Calculated properties

According to DFT-PBEsol, the (010) surface of CoV2Se4 [C2/m] (8.3 Å film) (remark: doubtful: a missing or small moment may come from starting with too little spin, or none) has a DOS near EF (about ±0.2 eV) of 0.867 states/eV per atom.
At the WC level, hcp Hf(0001) [P63/mmc, hexagonal] (slab thickness = 12.6 Å) shows a DOS near EF (about ±0.2 eV) of 1.140 states/eV per atom.
According to DFT-PBEsol, LaRhSi3 [I4mm, tetragonal] has a DOS near EF (about ±0.2 eV) of 0.355 states/eV per atom.
At the DFT-r2SCAN level, Ta2NbC3(001) [Immm, orthorhombic] (slab thickness = 4.7 Å) shows a DOS near EF (about ±0.2 eV) of 0.577 states/eV per atom.
According to BLYP, Fe4Co(110) [I4/m, tetragonal] (slab thickness = 9.0 Å) has a DOS near EF (about ±0.2 eV) of 0.765 states/eV per atom, a spin polarization ratio near the Fermi energy of -55.24 % and a maximum spin magnetic moment on a single atom of 3.047 Bohr magnetons.
According to DFT (LDA), PtPdGeSi(100) [Pmn21, orthorhombic] (slab thickness = 7.1 Å) has a DOS near EF (about ±0.2 eV) of 0.387 states/eV per atom.
According to DFT-r2SCAN, the (110) surface of NbW2CrP2 [P4mm] (4.5 Å film) (remark: doubtful) has a DOS near EF (about ±0.2 eV) of 0.541 states/eV per atom.
According to DFT (LDA), WMo2 [Cmmm, orthorhombic] has a DOS near EF (about ±0.2 eV) of 0.540 states/eV per atom.
According to DFT-r2SCAN, the (110) surface of NiCu2 [Immm] (10.2 Å film) (remark: doubtful) has a DOS near EF (about ±0.2 eV) of 0.622 states/eV per atom.
At the revPBE level, a free-standing 2D crystal of FeSe [P4/nmm, tetragonal] (3-layer) (remark: doubtful) shows a DOS near EF (about ±0.2 eV) of 0.737 states/eV per atom.
According to DFT (LDA), hcp Cu(0001) (slab thickness = 16.6 Å) has a DOS near EF (about ±0.2 eV) of 0.313 states/eV per atom.
At the DFT (LDA) level, C49 TiSi2(001) (slab thickness = 3.6 Å) shows a DOS near EF (about ±0.2 eV) of 0.703 states/eV per atom.